Calculated properties

## baddeleyite-type hafnium dioxide, Y–N complex (Y_Hf–N_O), charge -1, spin 1/2, on the O site with 4 Hf at a mean 2.20 Å, about C1 symmetry, nucleus: N with 3 Hf at 2.15 to 2.22 Å and 1 Y at 2.45 Å, part of the defect and with the most spin
HSE06 results
remark: this charge is never the stable one
net p-electron spin within the atom's projector augmented-wave sphere: 0.514 electrons